Calculated properties

| Compound | Symmetry | Theory | Remark | Result |
|---|---|---|---|---|
| monoclinic LiAlTe<sub>2</sub>O<sub>8</sub> | C2/m | r2SCAN | doubtful | direction-averaged hole mass m<sub>h</sub> (harmonic mean) 1.826 m_0 |
| monoclinic Cs<sub>3</sub>KAg<sub>2</sub>P<sub>2</sub> | Pm | r2SCAN+D3(BJ)-ATM | - | direction-averaged hole mass m<sub>h</sub> (harmonic mean) 1.702 m_0 |
| cubic NaK<sub>2</sub>P | Fm-3m | PBEsol | doubtful: the gap is so narrow that the bands may be inverted | direction-averaged hole mass m<sub>h</sub> (harmonic mean) 2.594 m_0 |
| PbB2S4 | I422 | PBEsol | doubtful | direction-averaged hole mass m<sub>h</sub> (harmonic mean) 0.579 m_0 |
| monoclinic Sr<sub>2</sub>SiSe<sub>5</sub> | Cm | PBEsol | - | direction-averaged hole mass m<sub>h</sub> (harmonic mean) 0.478 m_0 |
| tetragonal CsMgSb | P4/nmm | TASK | - | direction-averaged hole mass m<sub>h</sub> (harmonic mean) 0.642 m_0 |
| triclinic Zn<sub>6</sub>S<sub>2</sub>TeSe<sub>3</sub> | P1 | r2SCAN | - | direction-averaged hole mass m<sub>h</sub> (harmonic mean) 0.357 m_0; largest normal-mode wavenumber at the simulation cell's Brillouin-zone center 308.2 cm-1; E<sub>mix</sub> (ref. Zn<sub>3</sub>SSe<sub>2</sub> and Zn<sub>3</sub>STe<sub>2</sub>, both Cc) 8.931 meV/atom |
| monoclinic Lu<sub>2</sub>BiAsO<sub>8</sub> | C2 | r2SCAN | doubtful | direction-averaged hole mass m<sub>h</sub> (harmonic mean) 1.864 m_0 |